r2SCAN+rVV10 run on single TaOI₂ sheet adopting the NbOI₂ crystal structure, structure relaxed starting from a polar configuration (remark: it has no polar well) finished: lattice constant along the metal-oxygen chain axis = 3.867 Å, lattice constant along the halogen-bridged axis = 7.442 Å, metal dimerization (long minus short metal-metal distance across the halogen bridges) = 1.322 Å